Formula & System & Method & Remark & ΔE$_{FS}$ of an interstitial solute, bulk NiAl site to NiAl fracture surface (negative if bound) [eV] \\
\hline
N interstitial at the coincidence-site-lattice interface between NiAl(110) and O-terminated α-SiO$_{2}$(0001) (quartz) & one solute atom per 1.74 nm², matched at 15:8 surface cells, rotated by 30°, SiO2 strained by 2.9% and 0.8% & r2SCAN & not checked against measurements; an idealized interface, with no sites tried inside the SiO2; the partner has distorted; the fracture surfaces are metastable; the conductor would break within itself first; the bare oxygen-rich face may have a lower form & -2.99 \\